Simulation summary

1. BaRh2Sb (space group R-3m), Si substituting for Sb, 1 in 8: DFT-PBEsol electronic density of states near the Fermi level (within about 0.4 eV) 0.514 states/eV per atom
2. Ta5Ti3C8 (space group C222), W substituting for Ti (site 2 of 2), 1 in 6: DFT-PBEsol electronic density of states near the Fermi level (within about 0.4 eV) 0.311 states/eV per atom
3. NiCuIn3 (space group P3m1), Pb substituting for In (next to 3 Cu, 6 In and 2 Ni), 1 in 18: r²SCAN+SOC electronic density of states near the Fermi level (within about 0.4 eV) 0.272 states/eV per atom
4. In4SbTe3 (space group I4/mmm): PET-OMAD-S (machine-learned potential) V/N 29 Å³ per atom